Calculated properties

Within r2SCAN, substitutional W_Al at the coincidence boundary between NiAl (110) and bcc Ta (110) (solute coverage 1 atom per 0.70 nm², 2:3 coincidence cell, 0° rotation, Ta strained 0.1% and 0.1%) (remark: not checked against measurements; an idealized interface, with no sites tried inside the Ta; the conductor would break within itself first) is found to have a free-surface segregation energy of a solute on the Ta fracture surface relative to substitution in bulk NiAl, negative if bound of 2.06 eV.